Relaxed structures from a DFT study of the reaction B-N-H* + AlCl3 → B-N-AlCl2* + HCl (next cycle's ligand exchange; following N-H* + BCl3 → N-BCl2* + HCl and then N-BCl2* + NH3 → N-BCl(NH2)* + HCl and then N-BCl(NH2)* + NH3 → N-B(NH2)2* + HCl; the grafted B is bonded to one NH of the surface) on β-Si3N4(0001) with 6.0 NH2 and 6.0 NH per nm²

They can include metastable forms, forms that only their symmetry keeps from distorting, and reference structures, such as a clean host or a free molecule. Many lattices were held, and may come from another functional. Learned potentials proposed many of the starting structures, and made any amorphous part.

A slab (1 Al, 1 B, 2 Cl, 47 H, 71 N and 45 Si atoms), relaxed in r2SCAN+rVV10 with the first 60 atoms held:
167
Lattice="13.1581 0 0 -6.5791 11.3953 0 0 0 27.5" pbc="T T F"
H 10.907 0.976 6
H 6.859 1.361 6
H 1.971 1.461 6
H 4.328 4.775 6
H 0.28 5.159 6
H 8.55 5.26 6
H -2.251 8.573 6
H 6.859 8.958 6
H 1.971 9.058 6
H 4.546 1.866 6.36
H -0.657 2.727 6.36
H 9.268 3.005 6.359
H -2.033 5.664 6.36
H 5.922 6.525 6.36
H 2.69 6.803 6.359
H 4.546 9.463 6.36
H -0.657 10.323 6.36
H -3.89 10.602 6.359
N 8.772 0 7.197
Si 10.487 0.212 7.197
Si 7.731 1.378 7.197
Si 1.52 2.207 7.197
N -0.203 2.392 7.197
N 4.609 2.426 7.197
N 8.752 2.779 7.197
N 2.193 3.798 7.197
Si 3.908 4.011 7.197
Si 1.152 5.177 7.197
Si 8.099 6.006 7.197
N -1.97 6.225 7.197
N 6.376 6.19 7.197
N 2.173 6.577 7.197
N -4.386 7.597 7.197
Si -2.672 7.809 7.197
Si 7.731 8.975 7.197
Si 1.52 9.804 7.197
N -0.203 9.989 7.197
N 4.609 10.023 7.197
N -4.406 10.375 7.197
N 4.386 0 8.649
N 10.985 1.02 8.649
N 1.97 1.372 8.649
N 6.782 1.406 8.649
Si 5.059 1.591 8.649
Si -1.152 2.42 8.649
Si 9.251 3.586 8.649
N -2.193 3.798 8.649
N 4.406 4.818 8.649
N 0.203 5.205 8.649
N 8.549 5.171 8.649
Si -1.52 5.39 8.649
Si 5.427 6.218 8.649
Si 2.672 7.384 8.649
N 4.386 7.597 8.649
N -2.173 8.617 8.649
N 1.97 8.969 8.649
N 6.782 9.003 8.649
Si 5.059 9.188 8.649
Si -1.152 10.017 8.649
Si -3.908 11.183 8.649
Si 10.487 0.198 10.09
Si 7.734 1.384 10.102
Si 1.508 2.208 10.102
N -0.217 2.391 10.091
N 4.616 2.413 10.093
N 8.764 2.785 10.099
N 2.194 3.799 10.129
Si 3.915 3.999 10.101
Si 1.163 5.191 10.1
Si 8.086 6.007 10.104
N -1.961 6.215 10.092
N 6.36 6.189 10.096
N 2.186 6.593 10.095
N -4.386 7.596 10.125
Si -2.666 7.8 10.101
Si 7.739 8.985 10.102
Si 1.501 9.799 10.109
N -0.222 9.99 10.094
N 4.62 10.011 10.102
N -4.403 10.389 10.093
N 2.192 11.39 10.124
N 10.981 1.011 11.542
Si -1.162 2.415 11.546
Si -1.498 5.391 11.549
N 4.375 0.002 11.638
N 1.943 1.373 11.556
N 6.788 1.407 11.553
Si 5.071 1.584 11.554
Si 9.252 3.605 11.552
N -2.186 3.805 11.639
N 4.412 4.8 11.556
N 0.219 5.217 11.551
N 8.54 5.18 11.559
Si 5.416 6.206 11.558
Si 2.667 7.407 11.558
N -2.169 8.6 11.553
N 1.938 8.972 11.57
N 6.802 9.01 11.56
Si 5.087 9.187 11.563
Si -1.172 10.011 11.553
Si -3.919 11.197 11.555
N 4.389 7.604 11.659
N -0.166 2.426 12.94
N 4.555 2.445 12.939
N 8.76 2.719 12.926
N 6.421 6.206 12.941
N -2.005 6.256 12.931
N 2.197 6.497 12.927
N -0.179 10.031 12.931
N -4.411 10.325 12.938
Si 10.434 0.209 12.966
Si 7.71 1.37 13.023
Si 1.535 2.199 13.023
Si 3.892 4.019 13.016
Si 1.147 5.154 13.013
Si 8.116 6.014 13.021
Si -2.671 7.829 13.022
Si 7.731 8.957 13.029
N 4.597 10.076 12.953
N 8.754 0.001 13.141
Si 1.505 9.797 13.054
N 2.189 3.788 13.174
N -4.373 7.593 13.166
H 4.121 1.812 13.614
H -0.463 3.157 13.592
H 2.975 6.404 13.584
H 6.093 6.896 13.62
H -3.664 10.305 13.633
H -2.331 5.615 13.65
H 4.32 9.441 13.701
H -0.544 10.65 13.653
H 8.997 3.207 13.783
H 12.022 1.196 14.333
H 1.841 7.925 14.299
N 11.006 1.078 14.43
N 2.081 1.371 14.431
N 6.747 1.362 14.447
H 10.646 2.033 14.363
N 4.326 4.936 14.421
N 0.144 5.085 14.418
N -2.236 8.713 14.433
N 6.757 8.842 14.442
H 6.017 2.062 14.492
H 5.31 5.134 14.547
N 8.614 5.171 14.456
N 1.931 8.924 14.458
H 1.753 0.427 14.585
H -0.466 5.874 14.59
H -1.258 8.892 14.62
H 6.135 9.587 14.721
H 8.004 4.463 14.844
H 8.937 5.764 15.21
H 7.273 1.342 15.314
H 2.014 1.909 15.287
H 3.909 4.597 15.28
H 0.639 4.833 15.265
H -2.736 8.473 15.278
H 7.244 8.488 15.255
H 4.009 7.538 15.548
B 2.782 9.31 15.571
N 3.796 8.41 16.005
H 1.747 10.988 15.984
Al 10.478 0.509 16.234
N 2.667 10.604 16.174
H 4.345 8.589 16.829
Cl 9.585 2.355 16.901
Cl 5.789 11.379 17.085
